First-principles data

With DFT-r2SCAN, we obtain for InSb (F-43m) with Te on 6.25% of the Sb sites (9.0×10²⁰ cm⁻³) (periodic array of neutral dopants, at the undoped r2SCAN+rVV10 lattice, no spin-orbit coupling) (remark: the same calculation in HSE06 missed its lab check) a calculated bandgap shift upon doping, measured between the host-like band edges of -0.004 eV.

With ωB97M-V/SMD//B3LYP-D4, we obtain for neutral Si–O bond hydrolysis in SiF<sub>3</sub>–OSi(OH)<sub>3</sub> (SiO<sub>2</sub> cluster model) in water (4 additional explicit water molecules, pure water, associative mechanism) (remark: this method missed its lab check) an electronic energy of the reactant complex relative to the isolated reactants of -53.3 kJ mol⁻¹, an electronic energy of intermediate 1 (adduct) referenced to the infinitely separated reactants of -71.9 kJ mol⁻¹, an electronic energy of the second saddle point (H transfer) relative to the separated-reactant asymptote of -66.6 kJ mol⁻¹, an electronic energy ΔE of intermediate 2 (adduct) referenced to the free reactants of -77.1 kJ mol⁻¹, an E<sub>elec</sub>(TS3, H transfer) − ΣE_elec(isolated reactants) of -40.0 kJ mol⁻¹ and a ΔE<sub>elec</sub> of the adduct intermediate Int3 vs. separated reactants of -49.0 kJ mol⁻¹.

With r²SCAN-D4/SMD//B3LYP-D4, we obtain for aqueous-phase scission of the silicon–oxygen bond in SiF<sub>3</sub>-OSiH<sub>3</sub> (a molecular model for SiO<sub>2</sub>) by the HF<sub>2</sub>⁻ ion (microsolvated by 2 extra waters, 1 mol/L etchant, associative route) (remark: this method missed its lab check) a Gibbs free energy of association of the separated reactants into the reactant complex at 25 °C of 21.8 kJ mol⁻¹, a relative Gibbs energy of intermediate 1 (adduct, 25 °C, separated reactants = 0) of -19.7 kJ mol⁻¹, a free energy of the second transition state (Si–F bond formation and hydrogen transfer) with respect to the isolated reactants at 25 °C of -10.8 kJ mol⁻¹, a relative Gibbs energy of the adduct INT2 (25 °C, separated reactants as zero) of -20.0 kJ mol⁻¹, a free energy of the third transition state (2 hydrogen transfers) relative to the isolated reactants at 25 °C of -15.7 kJ mol⁻¹ and a ΔG(INT3, adduct) vs. separated reactants at 25 °C of -45.0 kJ mol⁻¹.

With RPBE//r²SCAN+rVV10, we obtain for the etch step (*NH)2(*O)Si(OH) + HF(g) + HF(g) → (*NH)(*O)SiF(OH) + *NH2 + HF(g) (HF breaking the Si-N back bond, with a second HF as the proton's relay) on amorphous Si<sub>2</sub>N<sub>2</sub>O terminated with 1.7 NH<sub>2</sub>, 3.4 OH and 3.4 NH groups per nm² (site: Si, initial bonds: O 1.62 Å, O 1.66 Å, N 1.70 Å, N 1.73 Å, bond broken: 1.73 Å, cell area: 1.18 nm²) (remark: not checked against measurements; one patch of a glass that a learned potential made; one site of one small amorphous model; the surface is metastable, as it has a lower form) a simultaneous adsorption energy of both reactant molecules (below zero when bound) of -0.98 eV.

With DFT-r2SCAN, we obtain for HfAu<sub>3</sub> (Pmmn) (a < b setting) (remark: not checked against measurements) a resistivity–mean free path product for transport along a, constant-λ approximation of 16.2 ×10⁻¹⁶ Ω m², a ρλ along the b axis at constant λ of 9.44 ×10⁻¹⁶ Ω m², a ρλ along the c axis at constant λ of 22.2 ×10⁻¹⁶ Ω m² and a ρλ averaged over directions at constant λ of 14.1 ×10⁻¹⁶ Ω m².

Calculations on Ti-alloyed polar Pca2₁ ZrO<sub>2</sub> with Ti on 12.5% of cation sites (-2% biaxially strained (001) film, disorder represented by a single Zr<sub>28</sub>Ti<sub>4</sub>O<sub>64</sub> SQS, concerted polarization flip via Pbcm as the oxygens pass between cations from one side of their plane to the other) with r²SCAN+rVV10 (remark: this method missed its lab check; real films switch at far lower fields) yield an ideal coercive field from the steepest point of the switching energy profile, forward of 10.7 MV/cm and a homogeneous-switching coercive field from the path's steepest slope, backward of 10.5 MV/cm.

Calculations on perovskite KNbO3 ((111) film at -2% biaxial strain, space group R3m, pseudocubic axes a ≤ b ≤ c) with PBEsol on r²SCAN+rVV10 geometries (remark: not checked against measurements) yield an average Born effective charge of O along the a axis of -3.15 e, an avg. O Born effective charge (BEC, bb component) of -3.15 e and an average Born effective charge of O along the c axis of -3.15 e.

Calculations on the reaction Si-Si + H2 → Si-H + H-Si of one molecule with one Si-Si bond in silicon-rich amorphous SiN:H network in which H makes up 13% of the atoms (Si<sub>52</sub>N<sub>56</sub>H<sub>16</sub> cell) (one representative bond, r = 2.37 Å, attacked atom Si (neighbors H ×1, N ×2, Si ×1), leaving atom Si (neighbors N ×2, Si ×2, angles to the bond 105°/115°/124°)) with PBE0-D3(BJ) on r²SCAN+rVV10 geometries (remark: the glass is a bond-switching model; the highest of 2 saddles; a higher saddle may lie on the way) yield a calculated band gap E<sub>g</sub> at Γ for the transition structure of 3.25 eV.

With TASK on r²SCAN geometries, we obtain for Zn-doped InAlP<sub>2</sub> (P-4m2, 3.12% of In sites substituted, 3.4×10²⁰ cm⁻³) (ordered alloy phase, periodic dopants in the neutral charge state, undoped r2SCAN lattice vectors, spin-orbit effects omitted) (remark: not checked against measurements) a doping-induced valence band edge shift (aligned at the host cores) of 0.053 eV, a spectral weight retained by the valence band edge of 95 %, an atom-projected weight of Zn at the valence band edge E<sub>V</sub> of 1.9 %, a ΔE<sub>CBM</sub> (doped minus undoped, host cores aligned) of 0.035 eV, a spectral weight retained by the conduction band edge of 100 % and a projection of the CBM state onto Zn of 0.5 %.

Calculations on an O atom (bonded to H and C; donating an H bond to O) of intact adsorbed HCOOH on chlorinated rutile TiO2(110), with 2.6 terminal Cl and 2.6 bridging Cl per nm² (θ = 0.87 nm⁻²) with PBEsol ΔSCF on r²SCAN+rVV10 geometries (remark: not checked against measurements) yield a ΔBE(O 1s) vs. O bonded to H and C in HCOOH(g) of -1.07 eV.

With DFT-r2SCAN, we obtain for a Ga atom (bonded to 6 O; to 5 O without the defect; 2.70 Å from the defect) at an O vacancy holding two H (charge +2; as one H on metal and a hydroxyl; the missing O was bonded to 2 Ga and 1 Zn; nearest metals Ga at 1.7 Å, Zn at 2.0 Å, Ga at 2.5 Å, Zn at 2.9 Å and Ga at 3.1 Å) in a-Ga-Zn-O (cation ratio Ga:Zn = 2:1) (remark: such values missed their lab check; a learned potential made the glass; includes a lasting rearrangement of the glass) a gallium-71 quadrupolar coupling C_Q of -12.3 MHz and an EFG asymmetry parameter η of 0.88.

With r²SCAN molecular dynamics, we obtain for the recoil ejection of HfF from the surface of reconstructed variant of F-bearing amorphous HfO<sub>2</sub> (Hf at z<sub>top</sub> − 3.49 Å (z<sub>top</sub> = highest atom), HfF kicked as one unit along the outward normal with its shared ligands, bonded to the surface via 4 Hf-O, 2 Hf-F and 1 F-Hf, A = 1.19 nm², T = 0 K, 26.12 eV recoil, single trajectory, fragment = kicked atoms + ligands that went with them − any that came off) (remark: a learned potential made the glass) a KE_⊥ of the departing fragment at 97.76 fs of 6.37 eV, a KE_⊥ of the departing fragment at 117.91 fs of 6.16 eV, a KE_⊥ of the departing fragment at 138.57 fs of 5.79 eV, a KE_⊥ of the departing fragment at 159.58 fs of 5.56 eV, a KE_⊥ of the departing fragment at 180.8 fs of 4.93 eV and a KE_⊥ of the departing fragment at 204.5 fs of 3.85 eV.

With rev-vdW-DF2, we obtain for an ordered monolayer of the phosphonic acid C7H9O3P (R-PO(OH)2 → RPO3H* + ½ H2, R = benzyl) on clean Mo(110) (2-molecule cell, 4.09 molecules/nm²) a mean count of surface attachment bonds of 3 per molecule and an average adsorbate–substrate bond length d(O–Mo) of 2.25 angstrom.

Calculations on B trapped at a vacancy of Al in Ta2AlC (P63/mmc) with PBEsol on rescaled r²SCAN geometries (remark: not checked against measurements; the lowest interstitial has a host atom off its site, which may take a high barrier to reach; in the undisturbed crystal it would dissolve less, bind to vacancies more strongly and perhaps move faster) yield a log10 of the vacancy concentration per host atom required to trap 50% of the B at 100 °C of -24.0, a log10 of the vacancy concentration per host atom required to trap 50% of the B at 400 °C of -13.9 and a log10 of the vacancy concentration per host atom required to trap 50% of the B at 800 °C of -9.3.

Calculations on gaseous BCpMe2 (name: (cyclopentadienyl)dimethylborane) with binary-encounter-Bethe (BEB) theory on Hartree-Fock orbitals with an ωB97M-V threshold (remark: not checked against measurements) yield a k<sub>iz</sub> (Maxwellian, T<sub>e</sub> = 2 eV) of 5.8e-16 m³/s, a k<sub>iz</sub> (Maxwellian, T<sub>e</sub> = 3 eV) of 4e-15 m³/s, a k<sub>iz</sub> (Maxwellian, T<sub>e</sub> = 5 eV) of 2.5e-14 m³/s and a k<sub>iz</sub> (Maxwellian, T<sub>e</sub> = 10 eV) of 1.3e-13 m³/s.

With rev-vdW-DF2, we obtain for the solid phase of SeOF<sub>2</sub> (molecular crystal, space group Pca21, 4 formula units per primitive cell) (remark: this method missed its lab check on differences between like compounds; the crystal's bond lengths may be wrong, to judge by measurements) a zero-point energy difference (gas − solid) of -3.0 kJ mol⁻¹.

With r²SCAN+rVV10, we obtain for a surface F atom (bonded to Zr of the adsorbate; 0.1 Å below the adsorbate-free surface's top heavy atom; one of 2 alike) beside reacted ZrCl4 (split into Cl3F2Zr (with F2 from the slab, on O and Zn) and Cl (on Zn)) on fluorinated wurtzite ZnO(10-10) (F coverage 11.9 nm⁻²) (θ = 0.75 nm⁻²) (remark: the surface is metastable, as it has a lower form; other products may be lower) a F–Zr(ads) bond length of 1.93 angstrom.

With DD-r²SCAN, we obtain for N on the O site in C-type scandium oxide (net spin moment: 1 μB for charge +4, 2 μB for charge +3, metastable defect configuration for charge +3) (remark: it has rearranged away from the named sites; one charge is never the lowest (negative U)) a (+4/+3) CTL above the VBM of 3.84 eV and a (+4/+3) CTL below the CBM of 2.87 eV.

Calculations on a Ga atom (neighbours O at 1.83, 1.84, 1.84 and 1.87 Å; nearest metal Ga at 2.86 Å; 2.46 Å from the defect) at an O vacancy (charge +2; the missing O was bonded to 3 Ga; nearest metals Ga at 2.2 Å, Ga at 2.4 Å, Ga at 2.5 Å, Ga at 2.5 Å and Ga at 2.8 Å) in amorphous Ga-Zn oxide (Ga:Zn = 5:1) with r²SCAN ΔSCF (remark: not checked against measurements; a learned potential made the glass; includes a lasting rearrangement of the glass; without the cell's charged background, about 0.2 eV higher per unit of positive charge) yield a Ga 2p core-level shift (CLS) from the mean Ga binding energy in the pristine film of 0.61 eV.

With r²SCAN with half a core hole, we obtain for an O atom (neighbours Zn at 1.93 Å (which has 4 O), Zn at 1.96 Å (4 O), Zn at 1.99 Å (5 O), Zn at 2.10 Å (5 O)) in a-Ga-Zn-O (cation ratio Ga:Zn = 1:5) (quenched, defect-free, sample ID 3, 1 eV broadening applied, energy calibrant: measured ZnO peak) (remark: not checked against measurements; a learned potential made the glass) an absolute height of the 1st of 3 peaks in the oxygen K-edge absorption spectrum of 1.02 Mb, an O K-edge absorption cross section at the 2nd of 3 peaks of 1.02 Mb and an oxygen K-edge X-ray absorption cross section at peak 3 of 3 of 0.53 Mb.

Calculations on the gas-phase ion-pair formation e⁻ + Sb(OH)(OiPr)2 → Sb(OH)(OiPr)⁻ + OiPr⁺ (rearranged) + e⁻ with B2GP-PLYP-D3(BJ)//ωB97X-D3(BJ) (remark: not checked against measurements) yield a 0 K thermochemical limit for the reaction of 7.91 eV.

Calculations on the gas-phase dissociative ionization e⁻ + ScCp2(SH) → ScCp(SH) + Cp⁺ + 2 e⁻ with B2GP-PLYP-D3(BJ)//ωB97X-D3(BJ) (remark: not checked against measurements) yield a 0 K thermochemical limit for the reaction of 12.84 eV.

With r²SCAN-D4/SMD//B3LYP-D4 with 12 explicit outer waters, we obtain for the reaction [Ag(C<sub>2</sub>H<sub>7</sub>NO)(H<sub>2</sub>O)]⁺ + C<sub>2</sub>H<sub>7</sub>NO ⇌ [Ag(C<sub>2</sub>H<sub>7</sub>NO)<sub>2</sub>]⁺ + H<sub>2</sub>O in aqueous solution (ligand, in any protonation state: ethanolamine) (remark: the same calculation in ωB97M-V/SMD missed its lab check; the method's mean absolute error on like measurements is 2.9 log units) a common logarithm of the equilibrium binding constant at 25 °C of 3.0.

Calculations on S_Ni at the NiSi<sub>2</sub>(111) (Si-terminated)/TiN(111) (N-terminated) coincidence interface (0.88 nm² of interface per solute atom, surface cell ratio 7:12, relative rotation 10.9°, residual TiN strain -2.8% / -2.8%) with RPBE (remark: not checked against measurements; an idealized interface, with no sites tried inside the TiN) yield a minimum segregation energy over all sites, relative to a substitutional site in bulk NiSi<sub>2</sub> (negative if bound) of -3.05 eV.